* rhombohedral Ga$_7$P$_2$As$_4$Sb (space group R3m): DFT-PBEsol volume 22.7 A^3/atom
* monoclinic ordered Cd$_{0.5}$Hg$_{0.25}$Zn$_{0.25}$Te (space group Pm): BEEF-vdW incompressibility 33 GPa
* monoclinic Cs$_2$Cd$_2$SSe$_2$ (space group C2/m), (100) plane strained biaxially by +2%, remaining dimensions unchanged: DFT (r2SCAN) calculated minimum direct band gap 1.777 eV
* rhombohedral MgAl$_2$TiO$_6$ (space group R$\bar{3}$): DFT-PBEsol lowest optical-branch frequency at the BZ center (negative for an imaginary mode) 140.7 cm-1, orientationally averaged electronic relative permittivity ε$_r$,∞ 3.882, directionally averaged lattice thermal conductivity κ$_L$ at 300 K 9.279 W m⁻¹ K⁻¹, lattice thermal conductivity perpendicular to the c axis at 300 K 11.73 W m⁻¹ K⁻¹, phonon thermal conductivity along the c-axis at 300 K 4.373 W m⁻¹ K⁻¹, average lattice thermal conductivity of the isotopically pure crystal at 300 K 9.323 W m⁻¹ K⁻¹
* hexagonal Sc$_2$S (space group P6$_3$mc): DFT (LDA) DOS within ~0.2 eV of E$_F$ 0.866 states/eV per atom
* Ta4Nb3 (space group P6/mmm), -3.6% biaxial strain in the (0001) plane, other dimensions held: DFT-PBEsol (remark: without LO-TO splitting) highest Γ-point phonon frequency 373 cm-1
* TiSnTe (space group P4/nmm): DFT-PBEsol E$_{form}$ -0.48 eV per atom
* tetragonal NaInO$_2$ (space group I$\bar{4}$2d): DFT (r2SCAN) static dielectric constant ε$_0$ 7.5
* tetragonal PdPt$_5$Fe$_2$ (space group I4/mmm): HSEsol (remark: not the ground state) DOS within ~0.2 eV of E$_F$ 0.393 states/eV per atom, spin polarization around the Fermi energy -21.77 %, largest on-site spin moment 3.819 μ_B
* rutile-type IrO$_2$, -1% [110] uniaxial strain: DFT (LDA) DOS within ~0.2 eV of E$_F$ 0.463 states/eV per atom, strain-induced change in total energy 1.755 meV/atom, tension-positive uniaxial stress -5.128 GPa
* rhombohedral NaAgBr$_6$ (space group R$\bar{3}$): DFT-PBEsol lowest optical-branch frequency at the BZ center (negative for an imaginary mode) -29.68 cm-1
* orthorhombic LaRhNi (space group Imma): DFT (r2SCAN) calculated bandgap 0.00 eV
* orthorhombic Cu$_3$TaS$_2$Te$_2$ (space group Cmm2): r²SCAN+SOC (remark: doubtful: it includes the strain energy of another functional's geometry) E$_{form}$ -0.53 eV per atom
* MgGd3O (space group Pm-3m): MACE-MPA-0 (machine-learned potential) (remark: not the ground state) v$_L$ (polycrystal) 4.036 km/s, transverse wave speed c$_T$ in a polycrystalline solid 2.215 km/s, θ$_D$^el 256.6 K
* orthorhombic NbGa (space group Cmcm), -1% (010) biaxial strain: HSEsol mean Fermi velocity ⟨v$_F$⟩ 5.020 10⁵ m/s, strain-induced change in total energy 3.597 meV/atom, ⟨σ$_∥$⟩ (tension positive) -3.669 GPa
* monoclinic ZnCd$_2$C$_3$N$_6$ (space group C2/m), +2% (010) biaxial strain: DFT-PBEsol lowest optical-branch frequency at the BZ center (negative for an imaginary mode) 82.67 cm-1, orientationally averaged electronic relative permittivity ε$_r$,∞ 4.757, isotropically averaged refractive index n(λ → ∞) 2.181